Simulation summary

## tetragonal Co3ZnGa2 [P4/mmm], Al substituting for Co (next to 8 Ga), 1 out of 12
PBEsol results
remark: doubtful: the average over energy may be far from the value at the Fermi level itself, and can even change the other way
near-Fermi-level density of states (DOS, window half-width ≈ 0.4 eV): 0.595 states/eV per atom

## orthorhombic BaCuGa2 [Cmcm], (001) surface, 14.2 Å slab
r2SCAN+D3(BJ)-ATM results
remark: doubtful
near-Fermi-level density of states (DOS, window half-width ≈ 0.2 eV): 0.443 states/eV per atom